Calculated properties

Task: estimate the PBEsol ΔSCF on r2SCAN+rVV10 geometries result for a surface Ru atom (bonded to 2 H and 9 Ru; level with the adsorbate-free surface's top heavy atom) beside the adsorbed product of the step SiH2* → SiH* + H* (earlier: SiH4 dissociates at its bond to H, then the fragment gives H to the face) on bare Ru(0001) (coverage 0.99 per nm²) (remark: its lab check passed, but had no case like this; one H had left the Si atom beforehand, which the equation doesn't show; the product may have lower forms).
Answer: core-level Ru 3d5/2 binding energy (from the Fermi level, calibrated to one measured line) 279.74 eV and core-level Ru 3d5/2 binding-energy shift (relative to the substrate's own line) -0.25 eV